Computed values

trigonal BaLaMg2In2 (space group P-3m1) by r²SCAN => mean Bader charge (Ba) 1.24 e, mean Bader charge (La) 1.12 e, mean Bader charge (Mg) 1.16 e, mean Bader charge (In) -2.34 e
monoclinic NpO2(SeO3) (space group P21/m) by r²SCAN+rVV10 => mean Bader charge (Np) 2.92 e, mean Bader charge (Se) 2.16 e, mean Bader charge (O) -1.02 e
rhombohedral CsMg2In2Cl7 (space group R32) by r²SCAN+rVV10 => mean Bader charge (Cs) 0.89 e, mean Bader charge (Mg) 1.72 e, mean Bader charge (In) 0.73 e, mean Bader charge (Cl) -0.83 e
trigonal Ni2PtBi6 (space group P-31m) by r²SCAN+rVV10 => mean Bader charge (Ni) -0.31 e, mean Bader charge (Pt) -0.83 e, mean Bader charge (Bi) 0.24 e
tetragonal Zr2NbPd9 (space group P4/mmm) by r²SCAN => mean Bader charge (Zr) 1.81 e, mean Bader charge (Nb) 1.39 e, mean Bader charge (Pd) -0.56 e
monoclinic KZnInCl4 (space group P21/m) by r²SCAN+rVV10 => mean Bader charge (K) 0.87 e, mean Bader charge (Zn) 1.13 e, mean Bader charge (In) 0.83 e, mean Bader charge (Cl) -0.71 e
triclinic C39H31NO4S (space group P1) by r²SCAN+rVV10 => mean Bader charge (C) 0.04 e, mean Bader charge (H) 0.06 e, mean Bader charge (O) -1.28 e, mean Bader charge (N) -1.36 e, mean Bader charge (S) 3.16 e
monoclinic MgPtF6 (space group C2/m) by r²SCAN+rVV10 => mean Bader charge (Mg) 1.80 e, mean Bader charge (Pt) 2.06 e, mean Bader charge (F) -0.64 e
monoclinic CdAu2Br8 (space group C2/c) by r²SCAN+rVV10 => mean Bader charge (Cd) 1.08 e, mean Bader charge (Au) 0.55 e, mean Bader charge (Br) -0.27 e
orthorhombic Sr3GeS4 (space group Pmmm) by r²SCAN+rVV10 => mean Bader charge (Sr) 1.51 e, mean Bader charge (Ge) 0.88 e, mean Bader charge (S) -1.35 e
monoclinic Mg3BiN (space group C2/m) by r²SCAN => mean Bader charge (Mg) 1.47 e, mean Bader charge (Bi) -1.88 e, mean Bader charge (N) -2.53 e
YAuIn3 (space group I4mm) by r²SCAN => mean Bader charge (Y) 1.73 e, mean Bader charge (Au) -1.49 e, mean Bader charge (In) -0.08 e
trigonal Sc2Ir3Ga (space group P-3m1) by r²SCAN => mean Bader charge (Sc) 1.62 e, mean Bader charge (Ir) -1.29 e, mean Bader charge (Ga) 0.65 e
tetragonal Y3Co4B4C3 (space group I4/mmm) by r²SCAN => mean Bader charge (Y) 1.87 e, mean Bader charge (Co) -0.03 e, mean Bader charge (B) 0.36 e, mean Bader charge (C) -2.31 e
Li8La7Ge10 (space group Cmmm) by r²SCAN => mean Bader charge (Li) 0.84 e, mean Bader charge (La) 1.41 e, mean Bader charge (Ge) -1.66 e
monoclinic Ba3Th2PuN6 (space group C2/m) by r²SCAN => mean Bader charge (Ba) 1.32 e, mean Bader charge (Th) 2.35 e, mean Bader charge (Pu) 2.03 e, mean Bader charge (N) -1.78 e